Simulation summary

Calculations on 1T-tin(IV) selenide with PET-OMat-S+D3(BJ) (machine-learned potential) (remark: without LO-TO splitting) yield a highest optical phonon frequency at Γ of 246 cm⁻¹.
Calculations on La2CuNiSb2 in P-6m2 with PBEsol (remark: without LO-TO splitting) yield a highest optical phonon frequency at Γ of 222 cm⁻¹.
Calculations on Zn₃LiRbO₄ in #8 with HSE06 (remark: without LO-TO splitting) yield a highest optical phonon frequency at Γ of 627 cm⁻¹.
Calculations on AlBNP in Pmm2 (-3% biaxial strain in the (010) plane) with CHGNet 0.3.0 (machine-learned potential) (remark: doubtful: it relaxed to a cell whose proportions differ from the given one's by over 8%; without LO-TO splitting) yield a highest optical phonon frequency at Γ of 708 cm⁻¹.
With r²SCAN, we obtain for spinel CdIn2O4 in Fd-3m (+2% biaxial strain in the (110) plane, other dimensions held) (remark: without LO-TO splitting) a highest optical phonon frequency at Γ of 568 cm⁻¹.
Calculations on InAuS₂ in #166 with r²SCAN (remark: without LO-TO splitting) yield a highest optical phonon frequency at Γ of 420 cm⁻¹.
Calculations on ZrLi₃NaSe₄ in #215 with WC (remark: without LO-TO splitting) yield a highest optical phonon frequency at Γ of 417 cm⁻¹.
With PBEsol, we obtain for spinel nickel germanate (remark: without LO-TO splitting) a highest optical phonon frequency at Γ of 673 cm⁻¹.